- low-density amorphous structure of InGaZnO₄ at 4.75 grams per cubic centimetre, Zn atom (bonded to 3 O and 1 H; to 4 O without the defect; 1.86 Å from the defect) at an O vacancy holding two H (charge 0; as two H on metals; the missing O was bonded to 1 In and 3 Zn; nearest metals Zn at 1.9 Å, In at 2.0 Å, Zn at 2.1 Å, Zn at 2.9 Å and Zn at 3.1 Å): r2SCAN meta-GGA (remark: not checked against measurements; a learned potential made the glass; with the core hole its sign may differ) Zn 1s binding energy shift without final-state effects, relative to the Zn average in the defect-free film 0.16 eV, initial-state chemical shift of the Zn 1s XPS binding energy from the same atom's defect-free value 0.56 eV